First-principles data

compound & system & method & remark & result \\
\hline
bare Mo(110) & one impact of a neutral 25 eV Ar atom, incident along the normal, on a line that passes 0.87 Å from Mo at the top and 0.84 Å from Mo 2.1 Å below the top, slab at 0 K & r²SCAN molecular dynamics & one trajectory, not a mean & kinetic energy of all atoms neither sputtered nor reflected at the end of the run (349 fs) 3.26 eV; potential-energy increase ΔE$_{p}$ in the final frame, at 349 fs 5.67 eV; time-integrated power lost through damping to the surrounding solid at the end of the 349 fs trajectory 6.88 eV \\
adsorbate-free W(100) & one impact of a neutral 15 eV He atom, incident along the normal, on a line that passes 1.21 Å from W at the top and 1.58 Å from W at the top, slab at 0 K & r²SCAN molecular dynamics & one trajectory, not a mean & kinetic energy of all atoms neither sputtered nor reflected at the end of the run (119 fs) 2.11 eV; potential-energy increase ΔE$_{p}$ in the final frame, at 119 fs 2.03 eV; time-integrated power lost through damping to the surrounding solid at the end of the 119 fs trajectory 0.28 eV \\
graphite (0001) & one impact of a neutral 14 eV Ar atom, incident at 45° from the normal, on a line that passes 1.90 Å from C at the top and 1.47 Å from C at the top, slab at 0 K & r²SCAN molecular dynamics & one trajectory, not a mean & kinetic energy of all atoms neither sputtered nor reflected at the end of the run (170 fs) 3.90 eV; potential-energy increase ΔE$_{p}$ in the final frame, at 170 fs 2.66 eV; time-integrated power lost through damping to the surrounding solid at the end of the 170 fs trajectory 1.26 eV \\
ML MoS$_{2}$ & one impact of a neutral 75 eV Ar atom, incident along the normal, aimed at a point 0.1 Å from the middle of the widest gap between the top atoms, on a line that passes 1.73 Å from S at the top and 1.87 Å from S at the top, slab at 0 K & r²SCAN molecular dynamics & one trajectory, not a mean & kinetic energy of all atoms neither sputtered nor reflected at the end of the run (384 fs) 9.02 eV; potential-energy increase ΔE$_{p}$ in the final frame, at 384 fs 13.15 eV; time-integrated power lost through damping to the surrounding solid at the end of the 384 fs trajectory 2.66 eV \\